Computed values

We ran HSE06 on r2SCAN geometries on an O atom (neighbours Ga at 1.95 Å (which has 5 O), In at 2.10 Å (6 O), In at 2.11 Å (6 O); 3.62 Å from the defect) at an O vacancy (charge 0; the missing O was bonded to 2 In and 1 Ga; nearest metals Ga at 1.6 Å, In at 1.9 Å, In at 2.4 Å, Ga at 3.0 Å and Ga at 3.4 Å) in amorphous ternary oxide containing indium and gallium in a mole ratio of 1 to 2 (remark: such values missed their lab check; a learned potential made the glass) and found that its ¹⁷O QCC (C_Q) is 5.44 MHz and its η$_Q$ is 0.33.
When the reaction [MoO$_2$(C$_2$H$_4$NO$_2$)(C$_2$H$_5$NO$_2$)(OH)](aq) ⇌ [MoO$_3$(C$_2$H$_4$NO$_2$)(C$_2$H$_5$NO$_2$)]⁻(aq) + H⁺(aq) (ligand, in any protonation state: glycinate) is calculated with ωB97M-V/SMD//B3LYP-D4 with 12 explicit outer waters plus a DLPNO-CCSD(T) correction found without them (remark: the same calculation in ωB97M-V/SMD missed its lab check; the method's mean absolute error on like measurements is 1.9 log units), the pKa (25 °C) is 1.9.
When MoF$_2$_ads → MoF_ads + F_ads on silicon-terminated Mo$_3$Si(110) is calculated with r2SCAN+rVV10//rev-vdW-DF2 (remark: this method puts whole depositions too far uphill), the surface reaction energy ΔE, each adsorbate in its own cell is -0.52 eV.
We ran HSE06 hybrid DFT on a Si dangling bond (backed by two O and one Si) near the interface of SiO2 on Si(001) (model 2) (0.9 Å into the amorphous SiO2 from interface 1, total charge +1, reaction: Si-H + H on an anion → bare Si + H2) (remark: one path at one site in one model; the bonds that change differ from those named; this method missed its lab check) and found that its saddle-point energy measured from the separated neutral dangling bond, H$_2$ in vacuum and a hole at the valence band maximum of silicon is -0.21 eV.
When a-InGaZnO$_4$ cooled at a rate of 3 × 10¹² K/s (quenched, defect-free, sample ID 1) is calculated with HSE06 ΔSCF on r2SCAN geometries (remark: such values missed their lab check; a learned potential made the glass), the change in the mean O 1s − In 3d binding energy difference relative to crystalline In$_2$O$_3$ is 0.09 eV, the change in mean [BE(O 1s) − BE(Ga 2p)] vs. crystalline β-Ga$_2$O$_3$ is -0.28 eV and the change in the mean O 1s − Zn 2p binding energy difference relative to crystalline ZnO is -0.33 eV.
When the W + Ir system (two neutral atoms in free space) (head-on impact, CM-frame energies, lowest electronic state obtained) is calculated with scalar-relativistic LDA (remark: not checked against measurements), the closest-approach distance at 300 eV is 0.987 Å, the closest-approach distance at 1000 eV is 0.764 Å and the closest-approach distance at 3000 eV is 0.581 Å.
We ran r2SCAN meta-GGA on a Nb interstitial (Nb$_{i}$) in silicon-I (net spin moment: 2 μB for charge +1, 1 μB for charge 0) (remark: such barriers missed their lab check, and real ones can be far lower) and found that its nonradiative electron capture barrier in the Marcus approximation, charge state +1 before capture is 0.55 eV and its Marcus barrier height for hole trapping at the defect with charge 0 is 0.24 eV.
When a free-standing (010) slab of antipolar orthorhombic (Pbca) ZrO$_2$ with 6 cation layers (indexing cell 10.1 Å × 5.3 Å × 5.1 Å, H$_2$O uptake of 5 per 51 Å² per side) is calculated with LDA on r2SCAN+rVV10 geometries (remark: not checked against measurements), the E$_{form}$ from bulk monoclinic P21/c and free molecular H$_2$O at 0 K is -161.3 meV per cation and the total energy of the corresponding bulk phase relative to the bulk m-phase (P21/c) is 26.4 meV per cation.
When the product adduct of the vapor-phase abstraction step TiCl$_4$ + H → TiCl$_3$ + HCl (multiplicity = 2) is calculated with r2SCAN-D4//ωB97X-D3(BJ) (remark: not checked against measurements), the H$_{rel}$ (298 K, separated reactants as zero) is -56.1 kJ/mol.
We ran rev-vdW-DF2 on a bilayer of WSSe (S-W-Se from the bottom) on MoSSe (Se-Mo-S from the bottom) sliding from AbA BcB to AbA CaC stacking (stacking listed bottom to top, anions in uppercase, layers strained to a common in-plane lattice constant) (remark: not checked against measurements) and found that its unit cell length a is 3.231 Å, its change in the electrostatic potential jump, upper minus lower vacuum is 148.3 mV and its out-of-plane 2D switchable polarisation (magnitude of ΔP$_z$/2) is 0.657 pC/m.
When gaseous Nb(NtBu)Cl (name: (tert-butylimido)chloroniobium) is calculated with B2GP-PLYP-D3(BJ)//ωB97X-D3(BJ) (remark: not checked against measurements; a ground state's spin is unsure), the electron affinity E(optimized neutral) − E(optimized anion) is 1.31 eV and the anion vertical detachment energy is 1.66 eV.
We ran rev-vdW-DF2//r2SCAN+rVV10 on the reaction [C4H9O3P]H* + Mo(NtBu)2(NMe2)2 → [C4H9O3P]Mo(NtBu)2(NMe2)* + HNMe2 (Mo(NtBu)2(NMe2)2 = bis(tert-butylimido)bis(dimethylamido)molybdenum) at a full inhibitor layer of butylphosphonic acid (bound by BuPO3H2 → PC4H10O3* + ½ H2; 5.9 per nm²) on Mo (110), bare (in-plane cell area 1.54 nm²) (remark: not checked against measurements; from a constrained structure, not a true saddle) and found that its ΔE‡ relative to the separated reactants is 6.10 eV and its E$_a$ from the adsorbed state is 6.61 eV.